Simulation summary

Crystal & Space group & Functional & V/N [Å3/atom] \\
\hline
Ti2B2N & R-3m & DFT-PBE & 9.0 \\